MoIr (space group P4/mmm) / r2SCAN+SOC / density of states within about 0.2 eV of the Fermi level 0.476 states/eV per atom
RhCu2Al (space group #216) / GGA-PBEsol (remark: without LO-TO splitting) / highest zone-center phonon frequency 306 cm⁻¹
Co3RuGeSi3 (space group #146) / PET-OMat-S (machine-learned potential) / bulk modulus 196 GPa
Ca2In3GaTe8 (space group #6), (010)-plane biaxial strain: +3.6% / GGA-PBEsol / energy relative to the unstrained cell 15.76 meV/atom / mean in-plane stress, positive in tension 2.026 GPa